Calculated properties

PET-MAD-S 1.6 (machine-learned potential) run on Pt2Cd2SeTe3 [I4/mmm] finished: arithmetic mean of the Voigt and Reuss shear moduli = 21.63 GPa, Young's modulus (Voigt–Reuss–Hill average) = 59.29 GPa, elastic stiffness coefficient c11 = 147.6 GPa, elastic stiffness coefficient c12 = 40.29 GPa, elastic stiffness coefficient c13 = 37.51 GPa, elastic stiffness coefficient c33 = 161.6 GPa
MACE-MPA-0 (machine-learned potential) run on Ba2Mo2CO5 [P4/mmm] finished: arithmetic mean of the Voigt and Reuss shear moduli = 59.45 GPa, Young's modulus (Voigt–Reuss–Hill average) = 155.1 GPa, elastic stiffness coefficient c11 = 194.3 GPa, elastic stiffness coefficient c12 = 109.4 GPa, elastic stiffness coefficient c13 = 91.95 GPa, elastic stiffness coefficient c33 = 215.0 GPa
MACE-MPA-0 (machine-learned potential) run on Cs2PdNiH6 [P-3m1] finished: arithmetic mean of the Voigt and Reuss shear moduli = 11.27 GPa, Young's modulus (Voigt–Reuss–Hill average) = 30.26 GPa, elastic stiffness coefficient c11 = 44.78 GPa, elastic stiffness coefficient c12 = 22.69 GPa, elastic stiffness coefficient c13 = 8.94 GPa, elastic stiffness coefficient c33 = 137.5 GPa
r²SCAN+rVV10 run on ordered Sn0.5Ge1.5O3 [R3] finished: arithmetic mean of the Voigt and Reuss shear moduli = 26.50 GPa, Young's modulus (Voigt–Reuss–Hill average) = 68.25 GPa, elastic stiffness coefficient c11 = 207.9 GPa, elastic stiffness coefficient c12 = 72.65 GPa, elastic stiffness coefficient c13 = 17.44 GPa
r²SCAN+D3(BJ) run on CS2 [P4_2/mnm] finished: arithmetic mean of the Voigt and Reuss shear moduli = 2.05 GPa, Young's modulus (Voigt–Reuss–Hill average) = 5.46 GPa, elastic stiffness coefficient c11 = 5.99 GPa, elastic stiffness coefficient c12 = 4.85 GPa, elastic stiffness coefficient c13 = 4.81 GPa
PET-OMat-S (machine-learned potential) run on Co2HfZr2S8 [C2/m] finished: arithmetic mean of the Voigt and Reuss shear moduli = 45.13 GPa, Young's modulus (Voigt–Reuss–Hill average) = 111.6 GPa, Hill-averaged Poisson ratio = 0.236, vL (polycrystal) = 5.109 km/s, shear sound speed (polycrystalline) = 3.002 km/s, elastic Debye temperature θD = 372.9 K
Stillinger-Weber (force field) run on ordered Cd0.25Zn0.75Se [P-4m2] finished: arithmetic mean of the Voigt and Reuss shear moduli = 28.75 GPa, Young's modulus (Voigt–Reuss–Hill average) = 74.66 GPa, elastic stiffness coefficient c11 = 111.1 GPa, elastic stiffness coefficient c12 = 34.98 GPa, elastic stiffness coefficient c13 = 43.67 GPa, elastic stiffness coefficient c33 = 89.49 GPa
PET-OMAD-S+D3(BJ) (machine-learned potential) run on In5P2AsSb2 [I-4m2] finished: arithmetic mean of the Voigt and Reuss shear moduli = 21.83 GPa, Young's modulus (Voigt–Reuss–Hill average) = 58.00 GPa, elastic stiffness coefficient c11 = 90.07 GPa, elastic stiffness coefficient c12 = 30.06 GPa, elastic stiffness coefficient c13 = 48.14 GPa, elastic stiffness coefficient c33 = 73.67 GPa
PET-OMat-S+D3(BJ) (machine-learned potential) run on Ag2LaSbTe3S [Pm] finished: arithmetic mean of the Voigt and Reuss shear moduli = 14.96 GPa, Young's modulus (Voigt–Reuss–Hill average) = 40.64 GPa, Hill-averaged Poisson ratio = 0.358, vL (polycrystal) = 3.146 km/s, shear sound speed (polycrystalline) = 1.477 km/s, elastic Debye temperature θD = 165.0 K
PET-OMat-S (machine-learned potential) run on Mn2CoGa3 [P4/mmm] finished: arithmetic mean of the Voigt and Reuss shear moduli = 66.06 GPa, Young's modulus (Voigt–Reuss–Hill average) = 167.0 GPa, elastic stiffness coefficient c11 = 229.4 GPa, elastic stiffness coefficient c12 = 52.08 GPa, elastic stiffness coefficient c13 = 87.60 GPa, elastic stiffness coefficient c33 = 155.6 GPa
PBEsol run on ordered Mg0.25Zn0.75Co [P4/mmm] (remark: doubtful: the cell is unstable against strain in DFT) finished: arithmetic mean of the Voigt and Reuss shear moduli = 47.77 GPa, Young's modulus (Voigt–Reuss–Hill average) = 129.2 GPa, elastic stiffness coefficient c11 = 184.3 GPa, elastic stiffness coefficient c12 = 148.5 GPa, elastic stiffness coefficient c13 = 124.0 GPa, elastic stiffness coefficient c33 = 162.4 GPa
r2SCAN run on ordered Sn0.25Si0.75 [P-4m2] finished: arithmetic mean of the Voigt and Reuss shear moduli = 53.04 GPa, Young's modulus (Voigt–Reuss–Hill average) = 129.9 GPa, elastic stiffness coefficient c11 = 157.0 GPa, elastic stiffness coefficient c12 = 26.33 GPa, elastic stiffness coefficient c13 = 51.62 GPa
MACE-MPA-0 (machine-learned potential) run on Zr2PdLi3Al2 [P3m1] finished: arithmetic mean of the Voigt and Reuss shear moduli = 24.38 GPa, Young's modulus (Voigt–Reuss–Hill average) = 62.17 GPa, elastic stiffness coefficient c11 = 112.8 GPa, elastic stiffness coefficient c12 = 50.32 GPa, elastic stiffness coefficient c13 = 18.58 GPa, elastic stiffness coefficient c33 = 54.84 GPa
PBEsol run on ordered In0.5Ga0.5Sb [P3m1] finished: arithmetic mean of the Voigt and Reuss shear moduli = 23.77 GPa, Young's modulus (Voigt–Reuss–Hill average) = 60.82 GPa, elastic stiffness coefficient c11 = 79.09 GPa, elastic stiffness coefficient c12 = 31.94 GPa, elastic stiffness coefficient c13 = 23.64 GPa, elastic stiffness coefficient c33 = 97.70 GPa
PET-OMat-S (machine-learned potential) run on Na3Ca3Sb2Bi [P-62m], on the lattice of Na3Sr3Sb2Bi finished: arithmetic mean of the Voigt and Reuss shear moduli = 15.44 GPa, Young's modulus (Voigt–Reuss–Hill average) = 36.35 GPa, elastic stiffness coefficient c11 = 37.74 GPa, elastic stiffness coefficient c12 = 9.23 GPa, elastic stiffness coefficient c13 = 7.03 GPa, elastic stiffness coefficient c33 = 47.24 GPa
PET-OMAD-S (machine-learned potential) run on TaNbAl6 [Amm2] finished: arithmetic mean of the Voigt and Reuss shear moduli = 86.18 GPa, Young's modulus (Voigt–Reuss–Hill average) = 208.9 GPa, highest Gamma-point phonon wavenumber of the calculated cell = 380.6 cm⁻¹, E − E(P4/mmm ordering) = -0.411 meV atom⁻¹, Hill-averaged Poisson ratio = 0.212, vL (polycrystal) = 6.381 km/s
SevenNet-l3i5 (machine-learned potential) run on Rb2HgSnSe4 [I-42m], on the lattice of K2HgSnSe4 finished: arithmetic mean of the Voigt and Reuss shear moduli = 8.65 GPa, Young's modulus (Voigt–Reuss–Hill average) = 22.95 GPa, elastic stiffness coefficient c11 = 33.76 GPa, elastic stiffness coefficient c12 = 15.94 GPa, elastic stiffness coefficient c13 = 11.96 GPa, elastic stiffness coefficient c33 = 54.73 GPa
PET-OMat-S (machine-learned potential) run on Fe2Mn [C2/m] finished: arithmetic mean of the Voigt and Reuss shear moduli = 66.73 GPa, Young's modulus (Voigt–Reuss–Hill average) = 173.6 GPa, Hill-averaged Poisson ratio = 0.300, vL (polycrystal) = 5.325 km/s, shear sound speed (polycrystalline) = 2.845 km/s, elastic Debye temperature θD = 423.0 K
PET-OMat-S (machine-learned potential) run on Hf2ZrPd4Ge2Si2 [Immm], on the lattice of Hf2ZrNi4Ge2Si2 finished: arithmetic mean of the Voigt and Reuss shear moduli = 107.1 GPa, Young's modulus (Voigt–Reuss–Hill average) = 285.8 GPa, Hill-averaged Poisson ratio = 0.334, vL (polycrystal) = 6.202 km/s, shear sound speed (polycrystalline) = 3.098 km/s, elastic Debye temperature θD = 423.9 K
PET-OMat-S (machine-learned potential) run on GaPdMn2N [P4/mmm] (remark: not the ground state) finished: arithmetic mean of the Voigt and Reuss shear moduli = 36.42 GPa, Young's modulus (Voigt–Reuss–Hill average) = 95.91 GPa, elastic stiffness coefficient c11 = 144.6 GPa, elastic stiffness coefficient c12 = 38.60 GPa, elastic stiffness coefficient c13 = 70.13 GPa, elastic stiffness coefficient c33 = 142.2 GPa
MACE-MPA-0 (machine-learned potential) run on Mg5PdIn [P4/mmm] finished: arithmetic mean of the Voigt and Reuss shear moduli = 22.28 GPa, Young's modulus (Voigt–Reuss–Hill average) = 56.97 GPa, elastic stiffness coefficient c11 = 69.93 GPa, elastic stiffness coefficient c12 = 27.04 GPa, elastic stiffness coefficient c13 = 34.09 GPa, elastic stiffness coefficient c33 = 56.37 GPa
PET-OMat-S (machine-learned potential) run on Nb2MoSi2 [P4/mbm] finished: arithmetic mean of the Voigt and Reuss shear moduli = 111.6 GPa, Young's modulus (Voigt–Reuss–Hill average) = 282.3 GPa, elastic stiffness coefficient c11 = 343.4 GPa, elastic stiffness coefficient c12 = 146.6 GPa, elastic stiffness coefficient c13 = 134.9 GPa, elastic stiffness coefficient c33 = 288.8 GPa
PET-OMAD-S (machine-learned potential) run on GeSSe [I2_12_12_1] finished: arithmetic mean of the Voigt and Reuss shear moduli = 13.20 GPa, Young's modulus (Voigt–Reuss–Hill average) = 32.03 GPa, Hill-averaged Poisson ratio = 0.213, vL (polycrystal) = 2.978 km/s, shear sound speed (polycrystalline) = 1.797 km/s, elastic Debye temperature θD = 202.6 K
PET-OMat-S (machine-learned potential) run on BeHg4Se5 [I-4] finished: arithmetic mean of the Voigt and Reuss shear moduli = 18.27 GPa, Young's modulus (Voigt–Reuss–Hill average) = 48.46 GPa, elastic stiffness coefficient c11 = 65.60 GPa, elastic stiffness coefficient c12 = 33.13 GPa, elastic stiffness coefficient c13 = 39.62 GPa, elastic stiffness coefficient c33 = 62.22 GPa
SevenNet-0 (machine-learned potential) run on Hf4MgN2Se [P-6m2] finished: arithmetic mean of the Voigt and Reuss shear moduli = 43.21 GPa, Young's modulus (Voigt–Reuss–Hill average) = 115.4 GPa, elastic stiffness coefficient c11 = 189.7 GPa, elastic stiffness coefficient c12 = 74.37 GPa, elastic stiffness coefficient c13 = 92.47 GPa, elastic stiffness coefficient c33 = 155.1 GPa
rVV10 run on PbH3Br [Cmc2_1] finished: arithmetic mean of the Voigt and Reuss shear moduli = 3.98 GPa, Young's modulus (Voigt–Reuss–Hill average) = 10.89 GPa, Hill-averaged Poisson ratio = 0.370
PET-OMat-S (machine-learned potential) run on Co3C [R-3c] finished: arithmetic mean of the Voigt and Reuss shear moduli = 78.69 GPa, Young's modulus (Voigt–Reuss–Hill average) = 210.2 GPa, elastic stiffness coefficient c11 = 321.5 GPa, elastic stiffness coefficient c12 = 161.0 GPa, elastic stiffness coefficient c13 = 164.8 GPa, elastic stiffness coefficient c33 = 296.4 GPa
SevenNet-l3i5+D3(BJ) (machine-learned potential) run on Hf3GeO8 [I-42m], on the lattice of Hf3SiO8 finished: arithmetic mean of the Voigt and Reuss shear moduli = 48.97 GPa, Young's modulus (Voigt–Reuss–Hill average) = 137.5 GPa, elastic stiffness coefficient c11 = 379.6 GPa, elastic stiffness coefficient c12 = 227.7 GPa, elastic stiffness coefficient c13 = 147.1 GPa, elastic stiffness coefficient c33 = 350.0 GPa
r2SCAN run on Al3PAs2 [P-3m1] finished: arithmetic mean of the Voigt and Reuss shear moduli = 47.98 GPa, Young's modulus (Voigt–Reuss–Hill average) = 123.5 GPa, elastic stiffness coefficient c11 = 158.5 GPa, elastic stiffness coefficient c12 = 62.60 GPa, elastic stiffness coefficient c13 = 69.57 GPa, elastic stiffness coefficient c33 = 150.3 GPa
SevenNet-l3i5 (machine-learned potential) run on Rb2CdPb [Cmcm] finished: arithmetic mean of the Voigt and Reuss shear moduli = 5.74 GPa, Young's modulus (Voigt–Reuss–Hill average) = 15.07 GPa, Hill-averaged Poisson ratio = 0.313, vL (polycrystal) = 2.144 km/s, shear sound speed (polycrystalline) = 1.119 km/s, elastic Debye temperature θD = 105.3 K
PET-OMAD-S (machine-learned potential) run on Cs2PdSe2 [Immm] finished: arithmetic mean of the Voigt and Reuss shear moduli = 12.39 GPa, Young's modulus (Voigt–Reuss–Hill average) = 32.31 GPa, Hill-averaged Poisson ratio = 0.304, vL (polycrystal) = 2.788 km/s, shear sound speed (polycrystalline) = 1.480 km/s, elastic Debye temperature θD = 156.5 K
SevenNet-0 (machine-learned potential) run on Mg4Mn3S6Se [R3m] finished: arithmetic mean of the Voigt and Reuss shear moduli = 19.01 GPa, Young's modulus (Voigt–Reuss–Hill average) = 50.79 GPa, elastic stiffness coefficient c11 = 80.87 GPa, elastic stiffness coefficient c12 = 39.07 GPa, elastic stiffness coefficient c13 = 33.53 GPa, elastic stiffness coefficient c33 = 89.76 GPa